Calculated properties

Task: estimate the r²SCAN ΔSCF result for the point defect Bi_Cd in zinc-blende CdTe (charge +1, atom: Cd with 4 Te at 2.82 to 2.88 Å, 4.7 Å from the defect) (remark: such values missed their lab check, which had only other elements).
Answer: core-level Cd 3d binding-energy shift (relative to the perfect crystal) 0.28 eV, initial-state part of the Cd 3d shift (relative to the perfect crystal) 0.30 eV and final-state (screening) part of the Cd 3d shift (relative to the perfect crystal) -0.02 eV